| formula | system | method | result |
|---|---|---|---|
| second intermediate in the aqueous cleavage of the Si-N bond of Si(OH)3-N(SiH3)2 (a cluster model of silicon nitride) by HF with H3PO4 | 3 further explicit waters, etchant at 1 mol/L, its parts already together, associative path; at this point: adduct | ωB97M-V/SMD//B3LYP-D4 | Si-N Wiberg bond order (bond to the leaving group) 0.72; intrinsic atomic orbital charge on the central Si 1.88 e; intrinsic atomic orbital charge on the leaving N -1.33 e; Si-F Wiberg bond order (new bond) 0.49 |
| first intermediate in the aqueous cleavage of the Si-N bond of Si(NHSiH3)2F-NHSiH3 (a cluster model of silicon nitride) by F⁻ with NH4⁺ | 3 further explicit waters, etchant at 1 mol/L, its parts already together, associative path; at this point: adduct | ωB97M-V/SMD//B3LYP-D4 | Si-N Wiberg bond order (bond to the leaving group) 0.68; intrinsic atomic orbital charge on the central Si 1.81 e; intrinsic atomic orbital charge on the leaving N -1.16 e |
| intermediate in the aqueous cleavage of the Si-N bond of Si(NHSiH3)2F-NHSiH3 (a cluster model of silicon nitride) by H2SO4 | 3 further explicit waters, etchant at 1 mol/L, its parts already together, associative path; at this point: adduct | ωB97M-V/SMD//B3LYP-D4 | Si-N Wiberg bond order (bond to the leaving group) 0.51; intrinsic atomic orbital charge on the central Si 1.79 e; intrinsic atomic orbital charge on the leaving N -0.94 e; Si-O Wiberg bond order (new bond) 0.44 |
| first transition structure in the reaction where H₂SO₄ cleaves the Si–N bond of SiF₃–NHSiH₃ (a molecular model of silicon nitride) in water | 3 further explicit waters, etchant at 1 mol/L, its parts already together, associative path; at this point: Si-O forms | ωB97M-V/SMD//B3LYP-D4 | Si-N Wiberg bond order (bond to the leaving group) 0.79; intrinsic atomic orbital charge on the central Si 2.01 e; intrinsic atomic orbital charge on the leaving N -1.19 e; Si-O Wiberg bond order (forming bond) 0.22 |
| second intermediate in the aqueous cleavage of the Si-N bond of Si(NH2)3-NHSiF3 (a cluster model of silicon nitride) by water | 3 further explicit waters, in pure water, associative path; at this point: adduct | ωB97M-V/SMD//B3LYP-D4 | Si-N Wiberg bond order (bond to the leaving group) 0.61; intrinsic atomic orbital charge on the central Si 1.72 e; intrinsic atomic orbital charge on the leaving N -1.23 e; Si-O Wiberg bond order (new bond) 0.55 |
| second transition state in the aqueous cleavage of the Si-N bond of Si(OSiH3)(NH2)2-NHSiH3 (a cluster model of silicon oxynitride) by water (helped by H3PO4) | 3 further explicit waters, etchant at 1 mol/L, associative path; at this point: 2 H transfers | ωB97M-V/SMD//B3LYP-D4 | Si-N Wiberg bond order (bond to the leaving group) 0.79; intrinsic atomic orbital charge on the central Si 1.77 e; intrinsic atomic orbital charge on the leaving N -1.17 e |
| the second transition state in the aqueous cleavage of the Si-N bond of Si(SiH3)(NH2)2-NHSiH3 (a cluster model of silicon-rich nitride) by HF2⁻ | 3 further explicit waters, etchant at 1 mol/L, associative path; at this point: Si-F forms | ωB97M-V/SMD//B3LYP-D4 | Si-N Wiberg bond order (bond to the leaving group) 0.67; intrinsic atomic orbital charge on the central Si 1.45 e; intrinsic atomic orbital charge on the leaving N -1.19 e; Si-F Wiberg bond order (forming bond) 0.20 |
| the second transition state in the aqueous cleavage of the Si-N bond of Si(CH3)2(NH2)-NHSiH3 (a cluster model of SiCN) by HF with H3O⁺ | 3 further explicit waters, etchant at 1 mol/L, its parts already together, associative path; at this point: H transfer | ωB97M-V/SMD//B3LYP-D4 | Si-N Wiberg bond order (bond to the leaving group) 0.67; intrinsic atomic orbital charge on the central Si 1.62 e; intrinsic atomic orbital charge on the leaving N -1.06 e |